Computed values

GdScO3 (Pnma)
functional: DFT-r2SCAN
magnetic moment: 1.4 μB per atom

Cr1 La4 Li1 O8 (Cmmm)
functional: DFT-r2SCAN
magnetic moment: 0.0 μB per atom

Cu3 Mn2 Ni3 (P-4m2)
functional: DFT-PBEsol
magnetic moment: 1.1 μB per atom

Li1 Ni1 O7 P2 (C2), biaxially strained by +1.6% in the (100) plane
functional: r²SCAN+rVV10
magnetic moment: 0.1 μB per atom

Fe1 Mn1 Pd1 Pt1 (P4mm), using the MnFePtNi cell parameters
functional: DFT-PBE
magnetic moment: 1.9 μB per atom

Ag2NiGe2O6 (Fdd2)
functional: DFT-r2SCAN
magnetic moment: 0.2 μB per atom

Co3 Fe2 Ni3 (Pmmm), under biaxial strain of +4.5% in the (001) plane, other dimensions fixed
functional: DFT-PBEsol
magnetic moment: 1.5 μB per atom

Cd1 Co1 Cr1 Fe1 (F-43m)
functional: DFT-PBEsol
magnetic moment: 1.8 μB per atom